Task: estimate the HSE06 result for rhombohedral La₂GeTe (R3̄m, no. 166).
Answer: magnetization M 0.00 μ_B/atom